DFT results

We ran DFT (PBE) on the (0001) surface of hcp Ag (P63/mmc) (12.1 Å film) and found that its surface energy per unit area is 0.76 J m⁻². When Ag (Fm-3m) is measured, the mean surface energy is 1.1 J/m² (solid-vapour, at the melting point). When the point defect v(Nb)^0 (site 1 of 3) in Nb3P4Ta (P1) (calculated in a cell of 24 atoms) is calculated with DFT (PBEsol), the average outward displacement of the defect's nearest neighbors is -0.043 Å and the largest host-atom relaxation distance is 0.078 Å. When a (110)-oriented B3 OZn surface (9.8 Å thick film) is calculated with DFT-LDA, the calculated minimum direct energy gap is 1.106 eV. In the lab, bulk OZn (zinc blende, F-43m) shows a band gap of 3.27 eV. When the point defect v(O)^0 (site 3 of 3) in BaO5Sr4 (Immm) (30-atom supercell, elemental reference states) is calculated with DFT-LDA (remark: doubtful: it includes the strain energy of another functional's geometry), the energy of formation is 6.81 eV. When PtPBr (P3m1) is calculated with PBE+D3(BJ) (remark: doubtful: the gap is so narrow that the bands may be crossed or inverted), the calculated bandgap is 0.10 eV. When a (001)-oriented rocksalt PbSe surface (Fm-3m) (12.2 Å thick film) is calculated with DFT (PBEsol), the electron affinity is 3.61 eV. When PbSe (Fm-3m) is measured, the electron affinity is 4.2 eV. We ran DFT (PBE) on the point defect v(O)^0 (next to 2 Ir and 1 W) in IrO5W (Amm2) (calculated in a cell of 28 atoms) and found that its electronic DOS in a window of about ±0.4 eV centered on the Fermi energy is 0.306 states/eV per atom. We ran r2SCAN meta-GGA on AgCu2Ni (P21/m) and found that its electronic DOS in a window of about ±0.4 eV centered on the Fermi energy is 0.569 states/eV per atom. When the (11-20) surface of Cd3S2Te (P-3m1) (8.0 Å film) is calculated with r2SCAN meta-GGA, the ionization potential is 5.27 eV. When MoN (P63/mmc) is calculated with revPBE, the electronic DOS in a window of about ±0.4 eV centered on the Fermi energy is 0.419 states/eV per atom. We ran r2SCAN meta-GGA on a sheet of Si3H and found that its ionization potential is 4.77 eV. When a (100)-oriented Fe3Ni2 surface (C2/m) (5.7 Å thick film) is calculated with EAM (force field), the surface energy per unit area is 1.94 J m⁻². When the point defect v(W)^0 (next to 4 Ge and 6 Si) in Ge2Si4W3 (Fmm2) (calculated in a cell of 27 atoms) is calculated with DFT (PBE), the average outward displacement of the defect's nearest neighbors is -0.025 Å and the largest host-atom relaxation distance is 0.155 Å. When the point defect B(C) (site 3 of 3) in moissanite-6H (CSi) (1 out of 24) is calculated with r2SCAN meta-GGA, the lattice parameter along the a axis is 3.084 Å, the lattice constant c is 15.19 Å, the mean distance between the dopant and its 4 nearest neighbours is 1.945 Å and the relative change in volume per atom is 0.940 %. We ran PET-OMAD-S (machine-learned potential) on MgS8Sc4Zn (F-43m) and found that its E_f is -1.74 eV/atom. We ran HSE06@PBE on a 2D form of BiGa2SbTe6 (Pm) (2 ML) (remark: doubtful) and found that its ionization potential is 4.92 eV.